Crystal, Space group, Functional, Remark, Formation energy [eV/atom]
BiSb3Se4Te2, Cm, optB88-vdW, doubtful: it includes the strain energy of another functional's geometry, -0.25
calcium iron oxide (Ca2FeO3), #71, HSE, not the ground state, -2.47
magnesium lutetium nitride (MgLu2N), #194, LAK, doubtful: it includes the strain energy of another functional's geometry, -0.87
MgZn3Se3Te, #156, MACE-MPA-0 (machine-learned potential), -, -0.78